DFT results

Be12SiB6 [Pmm2, No. 25], wavelength: 633, thickness: 10 by DFT (PBEsol) -> minimum plasma frequency over polarization directions 3.79 eV, ωp,mid/ωp,max (principal values) 0.97, photon-energy span of the optically clear window above the lowest-lying plasmon mode 0.00 eV, optical reflectance for 633 nm light 33 %, −ε1/ε2 at 633 nm 0.44, CIE 1976 lightness (L*) 46
Ca4ZrN3 [P21/m], wavelength: 633, thickness: 10 by DFT (r2SCAN) -> minimum plasma frequency over polarization directions 0.37 eV, ωp,mid/ωp,max (principal values) 0.64, photon-energy span of the optically clear window above the lowest-lying plasmon mode 0.00 eV, optical reflectance for 633 nm light 19 %, −ε1/ε2 at 633 nm 0.00, CIE 1976 lightness (L*) 51
alpha-WC, wavelength: 633, thickness: 10 by DFT (PBEsol) -> minimum plasma frequency over polarization directions 3.25 eV, ωp,mid/ωp,max (principal values) 1, optical reflectance for 633 nm light 44 %, −ε1/ε2 at 633 nm 0.00, CIE 1976 lightness (L*) 74, a* (CIE 1976 L*a*b*) 0.00
La8Mg2P3S6 [P2/m, No. 10] by r2SCAN+rVV10 -> minimum plasma frequency over polarization directions 1.16 eV, ωp,mid/ωp,max (principal values) 0.98, planar-surface αs 48 %, light transmittance τv of a layer of thickness 200 nm under daylight illumination 5 %, −ε1/ε2 at 555 nm 0.00, optical reflectance for 555 nm light 10 %